DFT results

strontium gallium sulfide (SrGa₂S₄) (I422, tetragonal) was studied in RS-DDH, where its theoretical minimum vertical band gap equals 4.511 eV.

Within DFT (PBEsol), ZnCd2HgSe4 (Cm) is found to have a VRH shear modulus G of 16.75 GPa, a VRH-averaged elastic modulus E of 45.49 GPa, a highest Γ-point phonon frequency of the simulation cell of 197.1 cm-1, an alloy formation enthalpy from the Cm parent compounds CdHgSe₂ and ZnCdSe₂ of 6.655 meV per atom, a Poisson's ratio (Voigt–Reuss–Hill average) of 0.358 and a longitudinal wave velocity of the polycrystalline aggregate of 3.477 km/s.